Calculated properties

reaction IrCl(CO)3* → Ir(CO)3* + Cl* on Si-terminated IrSi(011) (axes b < a < c) precovered with 7.6 Cl per nm², periodic surface cell of 1.57 square nanometres; harmonic transition-state theory on r²SCAN+rVV10//rev-vdW-DF2 (remark: the same calculation in rev-vdW-DF2 missed its lab check on clean surfaces' barriers; a bond is so stretched that an adsorbate may be little more than its pieces; the layer rearranges into a higher form than its reference, and a lower one may exist; an adsorbed state may be short-lived; it may split as it lands; the barrier may be far too high, as the path may not begin at the reactant's lowest pose; may be too fast, as any rise to the separated fragments isn't counted); 200 °C forward rate constant, log10(k/s⁻¹) 3.6; 300 °C forward rate constant, log10(k/s⁻¹) 5.2; 400 °C forward rate constant, log10(k/s⁻¹) 6.3